First-principles data

r²SCAN run on Hf₂Sc₂Zr in Cmcm finished: Sc 3d partial density of states at the Fermi level per eV per Sc atom = 1.18, Hf 5d partial density of states at the Fermi level per eV per Hf atom = 1.05, Zr 4d partial density of states at the Fermi level per eV per Zr atom = 1.24